Simulation summary

According to DD-PBE0, substitutional N at the O site in low-density amorphous InGaZnO4 (ρ = 5.53 g/cm³) (E_F = E_CBM, chemical potentials from ½N2 and ½O2, O site with bonds of 1.83 Å to Ga, 1.98 and 2.49 Å to Zn and 2.16 Å to In before substitution) (remark: a learned potential made the glass; not checked against measurements, and a related check on crystals missed; a single hole may be bound too weakly; one site in one model) has an E_f (q = 0) of 4.57 eV.
According to r2SCAN+rVV10, SiH2(NHtBu)2 adsorbed on α-quartz SiO2(0001) with 9.7 geminal silanols per nm² (adsorbed without dissociation, 0.70/nm²) has a shortest O-H···N hydrogen bond length, from surface H to acceptor N of 1.59 Å, a largest change in Si-N bond length on adsorption of 0.035 Å, a largest change in C-N bond length on adsorption of 0.030 Å and a largest change in N-H bond length on adsorption of 0.010 Å.
At the r2SCAN+rVV10 level, HfI4 adsorbed on a full inhibitor layer of butylphosphonic acid (bound by BuPO3H2 + OH* → PC4H10O3* + H2O; 3.3 per nm²), less one molecule per cell, on OH-terminated amorphous HfO2 (6.7 OH nm⁻²) (supercell area of 1.19 nm²) (remark: not checked against measurements; one patch of a glass that a learned potential made) shows a molecular ΔE_ads (negative for binding) of -1.53 eV.